V2AgO6 (P-1), (100) surface, 6.9 Å film
functional: hybrid DFT (HSE06)
remark: doubtful
ionization energy: 7.69 eV

PtPd4Cu4 (I4/mmm), (001) surface, 3.7 Å film
functional: r2SCAN+rVV10
work function: 5.00 eV

Co3Ni2Ag (11-20) surface (P-6m2), slab thickness = 3.8 Å
functional: hybrid DFT (HSE06)
remark: doubtful: the cells may be in different spin or electronic states, so their differences needn't come from the stated change
density of states within about 0.2 eV of the Fermi level: 0.273 states/eV per atom
spin polarisation near the Fermi level: -0.08 %
largest spin moment on one atom: 2.149 μB

V3AgS6 (11-20) surface (R-3), slab thickness = 10.9 Å
functional: hybrid DFT (HSE06)
remark: doubtful: it includes the strain energy of another functional's geometry
surface energy: -0.10 J/m2